adsorbate-free Si-terminated Ge(001) surface with 2×1 periodicity, reaction AsH3(g) → AsH2* + H* (dissociative adsorption) at the two atoms of one dimer (bare Si and bare Si), surface cell area 2.56 nm² by r2SCAN+rVV10 → formed As-Si bond length in the final state (FS) 2.38 Å, formed H-Si bond length in the final state (FS) 1.49 Å
Si(001)-(2×1) with SB steps having rebonded edges and H passivation away from the reaction site, reaction AsCl3(g) → AsCl2* + Cl* (dissociative adsorption) at two neighbouring rebonded atoms at a step's foot (bare Si and bare Si), surface cell area 4.73 nm² by r2SCAN+rVV10 → formed As-Si bond length in the final state (FS) 2.44 Å, formed Cl-Si bond length in the final state (FS) 2.09 Å
clean silicon (001) 2×1 surface with one gallium atom just beneath the site, reaction AsH3(g) → AsH2* + H* (dissociative adsorption) at the two atoms of one dimer (bare Si and bare Si), surface cell area 2.36 nm² by r2SCAN+rVV10 → formed As-Si bond length in the final state (FS) 2.38 Å, formed H-Si bond length in the final state (FS) 1.49 Å
clean Si0.75Ge0.25(001)-(2×1) with a_in-plane = a_Si (ε = −1.0%), reaction AsH3(g) → AsH2* + H* (dissociative adsorption; AsH2 goes to the Si atom and H to the Ge atom) at the two atoms of one dimer (bare Si and bare Ge), surface cell area 2.36 nm² by r2SCAN+rVV10 (remark: one random arrangement of the alloy) → formed As-Si bond length in the final state (FS) 2.38 Å, formed H-Ge bond length in the final state (FS) 1.53 Å